DFT results

1. Li2CsICl2 (I-42m): PBEsol volume 28 Å³ per atom